Computed values

With HSE06, we obtain for orthorhombic CoAl2SO8 [Cmmm, #65] (under biaxial strain of -0.8% in the (001) plane) a d_max from Al to its first coordination shell of 1.987 Å and a lattice strain perpendicular to the (001) planes of 0.347 %.
With r2SCAN, we obtain for orthorhombic Zr2Al3 [Fdd2, #43] (under biaxial strain of -3% in the (001) plane) a d_max from Al to its first coordination shell of 3.313 Å and a lattice strain perpendicular to the (001) planes of 1.919 %.
With r²SCAN+D3(BJ), we obtain for C8H26Al2N4 [P-1] (at 3 GPa) a d_max from Al to its first coordination shell of 1.575 Å and a dilatation ΔV/V of -14.94 %.
Calculations on Mn2Co3Al [Cmmm] with PBEsol yield a d_max from Al to its first coordination shell of 2.842 Å.
Calculations on andalusite (Al2SiO5) with r2SCAN yield a d_max from Al to its first coordination shell of 2.072 Å.
Calculations on orthorhombic RuNiCu5Al [Pmm2, #25] (at p = 8 GPa) with r2SCAN yield a d_max from Al to its first coordination shell of 2.587 Å and a dilatation ΔV/V of -3.968 %.
Calculations on monoclinic Al2SSe2 [Cc, #9] (under uniaxial strain of -0.5% in the [001] direction) with HSE06 yield a d_max from Al to its first coordination shell of 2.435 Å and an average transverse strain of 0.121 %.
Calculations on triclinic In2AlGaSe4 [P1, #1] (under biaxial strain of -1.6% in the (010) plane) with PBEsol yield a d_max from Al to its first coordination shell of 2.429 Å and a lattice strain perpendicular to the (010) planes of 1.361 %.
With PBEsol, we obtain for monoclinic Ce2Ru2Al2C [C2/m, #12] (under uniaxial strain of -0.5% in the [100] direction) a d_max from Al to its first coordination shell of 2.741 Å and an average transverse strain of 0.151 %.
With r2SCAN, we obtain for monoclinic ordered In0.6Al0.4P [C2/m, #12] (under biaxial strain of +2.4% in the (001) plane) a d_max from Al to its first coordination shell of 2.619 Å and a lattice strain perpendicular to the (001) planes of -1.725 %.
Calculations on monoclinic InGaAl8As4P6 [Pm, #6] (under biaxial strain of -1.5% in the (001) plane) with HSE06 yield a d_max from Al to its first coordination shell of 2.462 Å and a lattice strain perpendicular to the (001) planes of 0.793 %.
With r2SCAN, we obtain for orthorhombic Ta3WAl12 [Immm, #71] (under biaxial strain of +2% in the (001) plane) a d_max from Al to its first coordination shell of 2.902 Å and a lattice strain perpendicular to the (001) planes of -0.588 %.
Calculations on orthorhombic Fe3Al2 [Fdd2, #43] (under biaxial strain of -0.8% in the (010) plane) with PBEsol yield a d_max from Al to its first coordination shell of 3.003 Å and a lattice strain perpendicular to the (010) planes of 0.564 %.
Calculations on orthorhombic In2Ga3AlAs6 [C222, #21] (under biaxial strain of +3% in the (001) plane) with HSE06 yield a d_max from Al to its first coordination shell of 2.489 Å and a lattice strain perpendicular to the (001) planes of -2.874 %.
Calculations on triclinic La4Y3AlO12 [P-1, #2] (under biaxial strain of -2.4% in the (100) plane) with r2SCAN yield a d_max from Al to its first coordination shell of 1.987 Å and a lattice strain perpendicular to the (100) planes of 2.261 %.